An interstitial Ir atom in β-trisilicon tetranitride (charge +3, atom: Ir with 6 N at 2.27 Å and 6 Si at 2.84 Å, part of the defect) was studied in PBEsol ΔSCF on r2SCAN geometries (remark: such values missed their lab check, which had only other elements; the frozen core may make Ir's shifts too large; less sure, as charge may have moved towards the hole), where its Ir 4f core-level shift with respect to the iridium interstitial in the -3 charge state equals 6.58 eV.